First-principles data

Calculations on near-interface V_O in a Hf0.5Zr0.5O2/SiO2/Si(001) heterostructure (1.0 Å into the amorphous SiO2 from interface 4, the lower (001) face of Si against SiO2, at a site bonded to 2 Si) with HISS (remark: one site in one model; shallow levels aren't counted) yield a q for all EF within the Si band gap of 0.00 e. With r²SCAN, we obtain for the hydrogen–oxygen-vacancy complex in the vicinity of the Si(001)–HfSiO4 interface (0.4 Å into the amorphous HfSiO4 from interface 1, the upper (001) face of Si against HfSiO4) (remark: one site in one model; shallow levels aren't counted) a q for all EF within the Si band gap of 1 e. Calculations on interstitial O near the Si4O5N2/Si(001) interface (5.4 Å into the Si from interface 1, bonded to 2 Si at charge 0) with HSE (remark: one site in one model; shallow levels aren't counted) yield a q for all EF within the Si band gap of 0.00 e. With HSE, we obtain for a Si vacancy with added 4 H near the interface of Si3N4 on Si(001) (3.8 Å into the Si from interface 1) (remark: one site in one model; shallow levels aren't counted) a q for all EF within the Si band gap of 0.00 e. With HSE, we obtain for an O vacancy near the interface of SiO2 on Si(001) (3.1 Å into the amorphous SiO2 from interface 2, at a site bonded to 2 Si) (remark: one site in one model; shallow levels aren't counted) a q for all EF within the Si band gap of 0.00 e. With TASK, we obtain for vacant O site near the junction of Si2N2O with the (001) surface of Si (4.0 Å into the amorphous Si2N2O from interface 1, at a site bonded to 2 Si) (remark: one site in one model; shallow levels aren't counted) a q for all EF within the Si band gap of 0.00 e.